We ran rev-vdW-DF2 on Sc(acac)3 adsorbed on Al/Sc-terminated Al3Sc(111) (acac: acetylacetonate) and found that its d_max(Sc-O) within the adsorbate is 2.26 angstrom and its d_max(C-O) within the adsorbate is 1.48 angstrom.